- ZrSe2 in P-3m1: Boltzmann equation in r²SCAN+rVV10 coherence fraction κC/(κP + κC) at 300 K from r2SCAN BTE calculations 1.00 %, κL,max/κL,min at 300 K (r2SCAN, BTE) 4.97, lattice thermal conductivity along the least conductive direction at 300 K (BTE, r2SCAN) 2.21 W/m-K, ⟨Γ/ω⟩ (phonon BTE, r2SCAN, 300 K) 1.80 %, direction-averaged lattice contribution to the thermal conductivity at 300 K from Boltzmann transport theory at the r2SCAN level 8.06 W/m-K
- alpha-MnS in Fm-3m: Boltzmann equation in r²SCAN coherence fraction κC/(κP + κC) at 300 K from r2SCAN BTE calculations 3.28 %, ⟨Γ/ω⟩ (phonon BTE, r2SCAN, 300 K) 6.56 %
- monoclinic Cu2Ga2Se3S in C2, No. 5: Boltzmann equation in r²SCAN coherence fraction κC/(κP + κC) at 300 K from r2SCAN BTE calculations 1.40 %, κL,max/κL,min at 300 K (r2SCAN, BTE) 1.11, lattice thermal conductivity along the least conductive direction at 300 K (BTE, r2SCAN) 6.77 W/m-K, ⟨Γ/ω⟩ (phonon BTE, r2SCAN, 300 K) 2.11 %, directionally averaged lattice contribution to the thermal conductivity at 300 K (DFT, r2SCAN) 7.05 W/m-K
- orthorhombic CaZnSe2 in Pmn21, No. 31: Boltzmann equation in r²SCAN+rVV10 coherence fraction κC/(κP + κC) at 300 K from r2SCAN BTE calculations 6.00 %, κL,max/κL,min at 300 K (r2SCAN, BTE) 1.57, lattice thermal conductivity along the least conductive direction at 300 K (BTE, r2SCAN) 2.45 W/m-K, ⟨Γ/ω⟩ (phonon BTE, r2SCAN, 300 K) 2.30 %, average lattice thermal conductivity at 300 K (r2SCAN+rVV10) 2.9 W/m-K